Computed values

According to r2SCAN+rVV10, a Si atom (bonded to 3 C and Cl) of intact adsorbed SiMe3Cl on (-111) face of monoclinic-phase HfO2 hydroxylated to 2.3 terminal and 2.3 bridging OH nm⁻² with 2.3 coadsorbed H2O nm⁻² (surface concentration Γ = 0.76 nm⁻²) has a shortest Si-C bond distance of 1.85 Å, a maximum Si–C bond length of 1.86 Å, an internuclear distance of the silicon-chlorine bond of 2.12 Å and a perpendicular height above the outermost heavy atom of the adsorbate-free substrate of 2.5 Å.